First-principles data

Calculations on monoclinic NbCo2As3 in P21/c, No. 14 with r2SCAN+rVV10 yield an average volume per atom of 15.2 A^3/atom.
With DFT-r2SCAN, we obtain for orthorhombic BaZnSnSe4 in Pnnm, No. 58 an average volume per atom of 30.7 A^3/atom.